## BaSrInNbO6 (#216)
HSE06 with spin-orbit coupling where it matters, at 300 K results
density-of-states mass of the electrons in HSE06: 8.36 mₑ

## Bi3NbO7 (#20)
HSE06 with spin-orbit coupling where it matters, at 300 K results
density-of-states mass of the electrons in HSE06: 0.73 mₑ